{"formula": "amorphous In-Zn-O with In:Zn = 1:3", "case": "O atom (neighbours Zn at 2.04 Å (which has 4 O), Zn at 2.04 Å (5 O), In at 2.11 Å (6 O), In at 2.21 Å (6 O)), melt-quench model no. 2, without defects, 1 eV smearing, energy calibration from the experimental ZnO peak position", "xc": "r2SCAN with half a core hole", "remark": "not checked against measurements; a learned potential made the glass", "σ_peak (O K-edge absorption, 1st of 2 peaks) [Mb]": 0.87, "maximum cross-section σ_max of O K-edge absorption peak 2 of 2 [Mb]": 1.17}
{"formula": "amorphous oxide with a metal composition of In:Ga:Zn = 4:1:1", "case": "O atom (bonded to 3 In and 1 Zn; 3.79 Å from the defect) at interstitial H (charge +1; as a hydroxyl; nearest metals Zn at 2.4 Å, In at 2.5 Å, In at 2.6 Å, In at 2.7 Å and In at 2.7 Å)", "xc": "LAK on r2SCAN geometries", "remark": "such values missed their lab check; a learned potential made the glass", "nuclear quadrupole coupling constant C_Q of ¹⁷O [MHz]": 1.32}